Formula	Symmetry	Theory	Bulk modulus [GPa]
Sn<sub>4</sub>BiSb<sub>3</sub>	No. 221	r²SCAN+rVV10	59
AgSbTeO6	P-31c	r2SCAN	84
AgPd<sub>2</sub>S<sub>3</sub>	No. 164	r2SCAN	68
La6Pd6P17	I-43m	r2SCAN	100
Mg<sub>8</sub>AuZn<sub>2</sub>	No. 71	r2SCAN	53
CuAgAu	No. 12	r2SCAN	134
BSeS	No. 2	r²SCAN+rVV10	16
Hf<sub>2</sub>ZrC<sub>3</sub>	No. 62	r2SCAN	241
Ni<sub>2</sub>VTe<sub>3</sub>	No. 11	r²SCAN+rVV10	34
BaPdInGa	No. 160	r2SCAN	51
LaZr<sub>2</sub>Zn<sub>9</sub>	No. 166	r2SCAN	97
dicesium uranyl tetrabromide	No. 14	r²SCAN+rVV10	15
VW2	I4/mmm	r2SCAN	280
DyMgAg	P-62m	r2SCAN	63
CaScAu<sub>4</sub>Zn<sub>2</sub>	No. 166	r2SCAN	74
Y<sub>3</sub>PSe<sub>2</sub>	No. 164	r2SCAN	84
IrZn<sub>13</sub>	No. 12	r2SCAN	109
KHC<sub>4</sub>O<sub>4</sub>Cl<sub>2</sub>	No. 1	r2SCAN	20
LaMg<sub>2</sub>Al<sub>2</sub>	No. 139	r2SCAN	55
SrCa<sub>3</sub>Sn<sub>12</sub>	No. 123	r2SCAN	48
AgAlSi3O8	P-1	r2SCAN	79
La<sub>3</sub>Ag<sub>2</sub>Ga<sub>7</sub>	No. 166	r2SCAN	78
La<sub>8</sub>PtIn<sub>2</sub>	No. 12	r2SCAN	43
Tb<sub>2</sub>Ni<sub>2</sub>Zn	No. 71	r2SCAN	94